First-principles data

RuSn2 intermetallic in I4/mcm, No. 140 | SevenNet-l3i5 (machine-learned potential) | elastic constant C44: 16.08 GPa | Poisson's ratio (Hill average): 0.391 | longitudinal speed of sound in a polycrystal: 3.803 km/s | transverse speed of sound in a polycrystal: 1.609 km/s | elastic Debye temperature: 199.3 K
TiAl7 in Fm-3m, neutral Ti vacancy, 32-atom cell | r2SCAN | mean outward shift of the defect site's first shell of neighbours: -0.028 Å | largest shift of a host atom: 0.028 Å
NbIr2Cu intermetallic in I4/mmm, No. 139 | PBEsol | density of states within about 0.2 eV of the Fermi level: 0.587 states/eV per atom | mean Fermi velocity: 5.013 10⁵ m/s
Cu2PbSr3O4F4 in Amm2, No. 38 | r2SCAN | density: 6.003 g/cm³ | mean distance to the nearest neighbour: 2.252 Å | lattice constant a: 5.600 Å | lattice constant b: 5.606 Å | lattice constant c: 12.99 Å | mean distance from Sr to its 8 nearest neighbours: 2.554 Å
CeAl intermetallic, film, in (110) orientation,, approximately 9 Å thick | rVV10 | net magnetic moment: 0.50 μB per atom
strontium iridium germanide SrIr2Ge2 in I4/mmm, No. 139 | PBEsol | density of states within about 0.2 eV of the Fermi level: 0.277 states/eV per atom
Zr2NiCu in P21/m, (001) surface, 17.8 Å film | r²SCAN+rVV10+SOC (remark: doubtful: it includes the strain energy of another functional's geometry) | surface energy: 2.34 J/m²
K4ZnSb2 in R-3m | r2SCAN (remark: doubtful) | hole mass (harmonic mean over directions): 1.747 m_e
K3NbSe2Te2 in Fmm2, Bi substituting for Te, 1 in 8 | PBEsol | net spin moment of the cell: 1 μB | largest spin moment on one atom: 0.297 μB
SnSSe in I212121, As substituting for Se, 25% As | PBEsol+SOC | net spin moment of the cell: 0.997 μB | largest spin moment on one atom: 0.369 μB | largest orbital moment on one atom, in size: 0.001 μB
cubic SnBaO3 in Pm-3m, No. 221, platinum-on-tin substitution, substituted fraction x = 1/7 | r2SCAN | lattice constant a: 4.119 Å | mean distance from the doped site to its 6 nearest neighbours: 2.045 Å | change in volume per atom: -0.909 %
barium zirconium titanium oxide Ba3ZrTi2O9 in P-3m1, No. 164, neutral zirconium antisite on the barium site (site 2 of 2), 30 atoms per supercell, pure elements as reference | r²SCAN+rVV10 (remark: doubtful: it includes the strain energy of another functional's geometry) | formation energy: 4.65 eV